{"formula": "free-standing rutile (P42/mnm) GeO2(110) slab with 4 cation layers", "case": "2×1 cell, with 1 × (O added as a peroxide) on each face per 36 Å² cell", "xc": "r2SCAN+rVV10", "remark": "not checked against measurements", "mean bond length of peroxide O bound to 2 cations at the surface [angstrom]": 1.98, "mean Bader charge of peroxide O bound to 2 cations at the surface [e]": -0.69}